Simulation summary

LDA gives ordered Ga<sub>0.5</sub>Al<sub>0.5</sub>N (#31) a ΔE vs. Pm order of -0.278 meV/atom.

HSE06 gives ordered Mg<sub>0.25</sub>Cd<sub>0.25</sub>Zn<sub>0.5</sub>O (#46) (remark: doubtful: it includes the strain energy of another functional's geometry) a ΔE vs. Pm order of -0.672 meV/atom.

PBE gives ordered Sc<sub>0.25</sub>In<sub>0.25</sub>Al<sub>0.5</sub>N (#1) (P1 ordering, 56% unlike pairs) a ΔE vs. Pm order of -8.457 meV/atom.

LDA predicts that Ge4SSe3 (Cc) (remark: doubtful: it includes the strain energy of another functional's geometry) has a ΔE vs. Pm order of -0.111 meV/atom.